With DFT (r2SCAN), we obtain for MoPt<sub>12</sub>Al<sub>3</sub> (space group P4/mmm) a bulk modulus B<sub>0</sub> of 251 GPa. With DFT (r2SCAN), we obtain for Ni2ZnGa (space group P4/mmm) a 3d orbital population per Ni atom (occupied states) of 9.0, a nickel 3d band centre (filled states only, Fermi level at zero) of -2.01 eV, a 3d orbital population per Zn atom (occupied states) of 10, a zinc 3d band centre (filled states only, Fermi level at zero) of -7.59 eV, a 4s orbital population per Ga atom (occupied states) of 1.3 and a gallium 4s band centre (filled states only, Fermi level at zero) of -7.73 eV. With r²SCAN+U+rVV10 shifted to the HSE06 gap, we obtain for (NH4)2Be2NiF8·6H2O (space group P21/c) a n(0) of 1.41, an optical permittivity ε<sub>opt</sub> of 1.99, a RI at 589 nm of 1.42, a Δn (long-wavelength limit) of 0.011, an optical birefringence at 589 nm of 0.011 and an Abbe no. of 95. Calculations on K<sub>4</sub>Ag<sub>2</sub>AsP (space group Amm2) with r²SCAN+rVV10 yield a principal component of the electric field gradient at the phosphorus site of -2.65 ×10²¹ V/m² and a P-site field-gradient asymmetry parameter of 0.47. With DFT (r2SCAN), we obtain for Cu<sub>5</sub>Ge (space group C2/m) a width of the hyperbolic region of 0.00 eV and a mean interband ε″ (800–2500 nm) of 30. With DFT (r2SCAN), we obtain for BaScZn4 (space group P6/mmm) a mean net atomic charge of Ba from Bader analysis of 1.22 e, a mean net atomic charge of Sc from Bader analysis of 1.51 e and a mean net atomic charge of Zn from Bader analysis of -0.68 e. Calculations on Na<sub>2</sub>Pt<sub>3</sub>In (space group R-3m) with DFT (r2SCAN) yield a density of electronic states at ε<sub>F</sub> of 0.37 per eV per atom. With DFT (r2SCAN), we obtain for Y<sub>8</sub>ZnAl<sub>2</sub> (space group C2/m) (remark: metallic, and in good metals electrons carry most of the heat) a B/G ratio of 1.96, a longitudinal acoustic velocity of 4.22 km/s, a transverse acoustic velocity of 2.32 km/s, a Debye sound velocity v<sub>D</sub> of 2.59 km/s, a θ<sub>Debye</sub> of 254 K and a theoretical minimum κ<sub>L</sub> of 0.54 W/m-K.